When orthorhombic P (Cmce, #64) (black-phosphorus-type structure, axes a < c < b, in tension along [001], other stresses relaxed) is calculated with r2SCAN+rVV10, the true stress σ at a tensile strain of 1% is 0.51 GPa, the true stress σ at a tensile strain of 2.5% is 1.26 GPa, the true stress σ at a tensile strain of 5% is 2.46 GPa, the true stress σ at a tensile strain of 7.5% is 3.57 GPa, the true stress σ at a tensile strain of 10% is 4.53 GPa and the true stress σ at a tensile strain of 12.5% is 5.43 GPa. When cubic Ru (Fm-3m, #225) (in uniaxial strain normal to (110), lateral lattice held) is calculated with RPBE (remark: past the first instability in r2SCAN), the true stress σ at a tensile strain of 24% is 46.2 GPa and the true stress σ at a tensile strain of 27% is 45.0 GPa. When tetragonal Al3Nb (I4/mmm, #139) (D022 structure, under a constant hydrostatic pressure of 8 GPa, in tension along [001], other stresses relaxed, stress and strain counted from the hydrostatic state) is calculated with RPBE (remark: past the first instability in r2SCAN), the true stress σ at a tensile strain of 20% is 35.0 GPa, the true stress σ at a tensile strain of 22.5% is 36.2 GPa, the true stress σ at a tensile strain of 25% is 36.8 GPa, the true stress σ at a tensile strain of 27.5% is 36.9 GPa, the true stress σ at a tensile strain of 30% is 36.6 GPa and the true stress σ at a tensile strain of 32.5% is 36.1 GPa. When cubic AlNi (Pm-3m, #221) (under a constant hydrostatic tension of 2 GPa, in tension along [100], other stresses relaxed, stress and strain counted from the hydrostatic state) is calculated with r²SCAN (remark: past the first instability in r2SCAN), the true stress σ at a tensile strain of 55% is 41.6 GPa, the true stress σ at a tensile strain of 57.5% is 42.1 GPa, the true stress σ at a tensile strain of 60% is 42.3 GPa, the true stress σ at a tensile strain of 62.5% is 42.1 GPa, the true stress σ at a tensile strain of 65% is 41.6 GPa and the true stress σ at a tensile strain of 67.5% is 41.0 GPa. When CoAl (Pm-3m) (in tension along [100], other stresses relaxed) is calculated with r²SCAN (remark: run without spin, though a magnetic state lies lower at the highest stress), the true stress σ at a tensile strain of 15% is 19.7 GPa, the true stress σ at a tensile strain of 17.5% is 20.5 GPa, the true stress σ at a tensile strain of 20% is 21.2 GPa, the true stress σ at a tensile strain of 22.5% is 22.2 GPa and the true stress σ at a tensile strain of 25% is 23.5 GPa. When hexagonal MoSi2 (P6_222, #180) (C40 structure, in tension along [0001], other stresses relaxed) is calculated with r²SCAN (remark: treated as a metal, though r2SCAN gives it a small gap; past the first instability in r2SCAN), the true stress σ at a tensile strain of 15% is 31.1 GPa, the true stress σ at a tensile strain of 17.5% is 33.2 GPa, the true stress σ at a tensile strain of 20% is 34.8 GPa, the true stress σ at a tensile strain of 22.5% is 35.8 GPa, the true stress σ at a tensile strain of 25% is 36.4 GPa and the true stress σ at a tensile strain of 27.5% is 36.5 GPa. We ran RPBE on tetragonal TiO2 (P4_2/mnm, #136) (rutile-type structure, in tension along [110], other stresses relaxed) (remark: past the first instability in r2SCAN) and found that its true stress σ at a tensile strain of 15% is 21.7 GPa and its true stress σ at a tensile strain of 17.5% is 21.0 GPa. We ran r²SCAN on ordered P-for-Ge substitution (1 per 16 Ge sites) in Ge (Fd-3m, #227) (neutral Ge15P cell of symmetry R3m, in tension along [111], other stresses relaxed) and found that its true stress σ at a tensile strain of 15% is 12.0 GPa, its true stress σ at a tensile strain of 17.5% is 12.4 GPa and its true stress σ at a tensile strain of 20% is 12.1 GPa.